crystal  symmetry  case  method  result
Rh2O3(II)-type indium sesquioxide  -  -  r2SCAN  vibrational frequency with the highest IR intensity 316 cm-1; intensity of the strongest infrared line 522 km/mol; total infrared intensity 3422 km/mol; highest polar LO phonon frequency 608 cm-1
Cd2SnSiAs4  I-4  at 600 K  r²SCAN+rVV10  κL along a 2.7 W/(m·K); lattice thermal conductivity κl in the b direction 2.7 W/(m·K); κph ∥ c 2.5 W/(m·K)
KTe3O6F  R-3  -  r2SCAN  E above hull 0.0 meV/atom; cohesive energy Ec 3.74 eV atom⁻¹; theoretical density 4.89 g/cm^3; DFT+SOC formation energy -1.402 eV atom⁻¹
cubic rubidium bismuth oxide Rb3BiO3  P2_13  -  r2SCAN  maximum thickness-shear electromechanical coupling coefficient k² 1.4 %; maximum e31,f of a clamped film 0.10 C/m2; energy harvesting figure of merit in the optimum orientation 0.16 GPa